Compound, System, Method, Remark, Result
gaseous ZnCp2, name: bis(cyclopentadienyl)zinc, G0W0@ωB97X-D3(BJ)//ωB97X-D3(BJ), not checked against measurements, "negative of the energy of occupied level 20 relative to vacuum, counted from the highest, degenerate levels grouped 26.1 eV; negative of the energy of occupied level 21 relative to vacuum, counted from the highest, degenerate levels grouped 27.1 eV"
gaseous AlCl2(OCH2CF3), "name: dichloro(2,2,2-trifluoroethoxo)aluminium", G0W0@ωB97X-D3(BJ)//ωB97X-D3(BJ), not checked against measurements, "negative of the energy of occupied level 20 relative to vacuum, counted from the highest, degenerate levels grouped 25.8 eV; negative of the energy of occupied level 21 relative to vacuum, counted from the highest, degenerate levels grouped 32.0 eV; negative of the energy of occupied level 22 relative to vacuum, counted from the highest, degenerate levels grouped 39.7 eV"
gaseous SiF3(acac), name: (acetylacetonato)trifluorosilane, G0W0@ωB97X-D3(BJ)//ωB97X-D3(BJ), not checked against measurements, "negative of the energy of occupied level 20 relative to vacuum, counted from the highest, degenerate levels grouped 20.6 eV; negative of the energy of occupied level 21 relative to vacuum, counted from the highest, degenerate levels grouped 21.1 eV; negative of the energy of occupied level 22 relative to vacuum, counted from the highest, degenerate levels grouped 23.8 eV; negative of the energy of occupied level 23 relative to vacuum, counted from the highest, degenerate levels grouped 25.1 eV; negative of the energy of occupied level 24 relative to vacuum, counted from the highest, degenerate levels grouped 26.1 eV; negative of the energy of occupied level 25 relative to vacuum, counted from the highest, degenerate levels grouped 32.8 eV"
gaseous InBr3(py), name: tribromo(pyridine)indium, G0W0@ωB97X-D3(BJ)//ωB97X-D3(BJ), not checked against measurements, "negative of the energy of occupied level 20 relative to vacuum, counted from the highest, degenerate levels grouped 26.6 eV; negative of the energy of occupied level 21 relative to vacuum, counted from the highest, degenerate levels grouped 30.7 eV"